First-principles data

crystal	system	functional	remark	quadrupole coupling eQVzz/h of ⁷⁵As [MHz]	field-gradient asymmetry η	net spin on the atom (in its Voronoi cell) [electrons]	net s spin on the atom (in its PAW sphere) [electrons]	net p spin on the atom (in its PAW sphere) [electrons]	net d spin on the atom (in its PAW sphere) [electrons]
gallium arsenide GaAs	O–Si defect pair (O_As–Si_Ga), charge +1, spin 1/2, about C1 symmetry, nucleus: As with 4 Ga at 2.44 to 2.45 Å, 2.45 Å from the atom with the most spin	HSE06 hybrid DFT	this charge is never the stable one	18.4	0.74	0.068	0.004	0.028	0.002